{"formula": "Li2Ni3Si", "sg": "R-3m, no. 166", "xc": "LDA", "density of states within about 0.2 eV of the Fermi level [states/eV per atom]": 0.443}
{"formula": "Sc2CuAuC", "sg": "P4/mmm, no. 123", "case": "at 4 GPa", "xc": "PET-OMat-S (machine-learned potential)", "remark": "without LO-TO splitting", "top optical phonon [cm⁻¹]": 717}
{"formula": "Sn7GeAs8Se8", "sg": "P2", "xc": "rVV10", "computed band gap [eV]": 0.82}
{"formula": "CdZn5O6", "sg": "P31m, no. 157", "xc": "mBJ", "computed smallest direct gap [eV]": 2.249}
{"formula": "Ti2W5", "sg": "R-3m, no. 166", "xc": "PET-MAD-S 1.6 (machine-learned potential)", "elastic constant C44 [GPa]": 83.25, "Poisson's ratio (Hill average)": 0.312, "longitudinal speed of sound in a polycrystal [km/s]": 4.623, "transverse speed of sound in a polycrystal [km/s]": 2.414, "elastic Debye temperature [K]": 319.3}
{"formula": "LaAgAu2", "sg": "I4/mmm, no. 139", "case": "on the lattice of LaRhAu2", "xc": "HSE06", "density of states within about 0.2 eV of the Fermi level [states/eV per atom]": 0.582, "mean Fermi velocity [10⁵ m/s]": 4.686}
{"formula": "gamma-CsPbI3", "sg": "Pnma, no. 62", "case": "+0.5% biaxial strain in the (001) plane", "xc": "r²SCAN", "remark": "without LO-TO splitting", "top optical phonon [cm⁻¹]": 115}
{"formula": "CaCu2AgZn2", "sg": "P-3m1", "xc": "HSE06", "volume [Å³ per atom]": 17.9}